Formula  Space group  Case  Functional  Result
(100) B2 Sc1 Ta1 surface  Pmn21  t_film = 7.8 Å  PET-OMat-S (machine-learned potential)  surface energy 2.60 J/m2
Mg3 S4 Zn1  Pm-3m  -  SevenNet-l3i5 (machine-learned potential)  shear modulus (Hill average) 40.10 GPa; Young's modulus (Hill average) 102.2 GPa; elastic constant C11 119.6 GPa; elastic constant C12 53.26 GPa; elastic constant C44 45.50 GPa